Simulation summary

Crystal & Space group & System & Functional & Volume [Å³ per atom] \\
\hline
NbRuGe & Pnma & - & r²SCAN & 15.5 \\
RbReO$_{4}$ (rubidium perrhenate) & Pnma & - & r2SCAN+rVV10 & 17.4 \\
perovskite dysprosium orthogallate & - & - & r²SCAN & 11.0 \\
IrSi$_{2}$ & P-3m1 & - & r²SCAN & 16.4 \\
In$_{2}$Ta$_{7}$C$_{6}$ & P-3m1 & - & r²SCAN & 13.1 \\
AlMg$_{2}$LiTe$_{4}$ & Pmn2$_{1}$ & NM calculation & r2SCAN+rVV10 & 31.7 \\
Pd$_{33}$Se$_{4}$ & P4/mmm & - & r2SCAN+rVV10 & 15.3 \\
Mg$_{6}$Bi$_{2}$O$_{9}$ & P-3 & - & r²SCAN & 13.7 \\
Sr16AuZr7O32 & P-1 & - & GGA-PBEsol & 15.1 \\
CuReO$_{4}$ (copper(I) perrhenate) & Cmcm & - & r2SCAN+U+rVV10 & 13.4 \\
LiTaO2 & Cm & - & r2SCANh & 9.8 \\
Fe10Pd17Al3 & C2 & - & r²SCAN & 14.0 \\
Pd$_{2}$S$_{3}$ & Pmmn & - & r2SCAN+rVV10 & 21.2 \\
WTiHf$_{3}$C$_{5}$ & Cm & - & r²SCAN & 11.5 \\
Ba8Au9Bi9 & P63mc & - & r²SCAN & 34.3 \\
PaCoSn & F-43m & - & r2SCANh & 21.5 \\